r²SCAN+rVV10 with HSE06 band edges predicts that cubic Ca3BiN(110)/rhombohedral GeTe(11-20) has a valence band offset of Ca3BiN with respect to GeTe of 0.62 eV and a conduction band offset of Ca3BiN with respect to GeTe of 0.62 eV.

r²SCAN+rVV10 gives Ia-3 AgSbF6(110) on P-4m2 Ga2AsP(112) [zincblende (110)] a work of separation of 0.48 J m⁻², a smallest cross-interface atomic separation of 2.12 Å and an interface dipole of 1.22 eV.

HSE gives tetragonal AlInAs2(112) [zincblende (110)]/tetragonal AlInP2(112) [zincblende (110)], coincidence cell 2 (remark: not checked against measurements) a valence band offset of AlInAs2 with respect to AlInP2 of 0.53 eV and a conduction band offset of AlInAs2 with respect to AlInP2 of -0.24 eV.

r²SCAN+rVV10 predicts that monoclinic TaON(100)/trigonal CaZn2As2(0001) has a work of separation of 0.63 J m⁻², a smallest cross-interface atomic separation of 2.06 Å and an interface dipole of 0.22 eV.

r²SCAN+rVV10 predicts that Fd-3m Pd13Te3(100) on Fm-3m TaN(100) has a work of separation of 2.44 J m⁻², a smallest cross-interface atomic separation of 2.41 Å and a work function difference (Pd13Te3 minus TaN) of 1.65 eV.

r²SCAN+rVV10 predicts that hexagonal ThIr5(10-10)/cubic TiRu(110) has a work of separation of 4.52 J m⁻², a smallest cross-interface atomic separation of 2.36 Å and a work function difference (ThIr5 minus TiRu) of 1.00 eV.

r²SCAN predicts that GaN(0001) contacted by Ti3SiC2 has an interfacial energy per unit area (γ_int) of -1.40 J m⁻².

r²SCAN+rVV10 gives tetragonal TiAlN2(001) [rock salt (100)]/orthorhombic SrTa2O6(100) a smallest cross-interface atomic separation of 1.83 Å and an interface dipole of -0.25 eV.

HSE06 + SOC predicts that Si0.84375Ge0.0625Sn0.09375/Si0.5Ge0.5 on Si0.5Ge0.5(001) has a conduction band offset of Si0.5Ge0.5 with respect to Si0.84375Ge0.0625Sn0.09375 of 0.177 eV, a valence band offset of Si0.84375Ge0.0625Sn0.09375 with respect to Si0.5Ge0.5 of -0.073 eV, a calculated E_g(Si0.84375Ge0.0625Sn0.09375) of 0.864 eV and a calculated E_g(Si0.5Ge0.5) of 0.968 eV.

r²SCAN+rVV10 predicts that orthorhombic Co2Si(001)/cubic ScS(100) has a work of separation of 2.50 J m⁻², a smallest cross-interface atomic separation of 2.20 Å and a work function difference (Co2Si minus ScS) of 2.05 eV.

r²SCAN with hybrid band edges gives a film of a-Ti0.7Sc0.3O1.59N0.18 on 1L MoS2 (remark: a learned potential made the glass; this method failed its lab check) a conduction band offset of Ti0.7Sc0.3O1.59N0.18 with respect to MoS2 of 0.881 eV and a valence band offset of MoS2 with respect to Ti0.7Sc0.3O1.59N0.18 of 1.134 eV.

HSE gives Nb_Ni substitutional defect at the interface between NiSi(010) and Si(001) (areal density 1.69 × 10¹⁴ cm⁻²) (remark: a lone dopant may differ; an idealized interface; the same calculation in r2SCAN failed its lab check) a solute energy relative to the main interface site (substituted for Ni, second atomic layer on the NiSi side) of 0.00 eV and an energy for Ni-site substitution in the NiSi interior with respect to the main interfacial site of 1.08 eV.

r²SCAN+rVV10 with HSE06 band edges gives cubic NdN(100)/rhombohedral B6O(01-12) (remark: 4f levels left out) a valence band offset of NdN with respect to B6O of 0.40 eV and a conduction band offset of NdN with respect to B6O of -1.90 eV.

r²SCAN+rVV10 predicts that cubic Cu(100)/tetragonal NiF2(100) (remark: this method failed a lab check: work of separation) has a work of separation of 0.82 J m⁻².

r²SCAN with hybrid band edges predicts that a film of a-Ba0.7Zr0.3O1.3 on GaN (remark: a learned potential made the glass) has a valence band offset of GaN with respect to Ba0.7Zr0.3O1.3 of 0.427 eV.

r²SCAN+rVV10 predicts that W(110) (Im-3m)/orthorhombic TaVO5(100) (remark: this method failed a lab check: work of separation) has a work of separation of 2.03 J m⁻².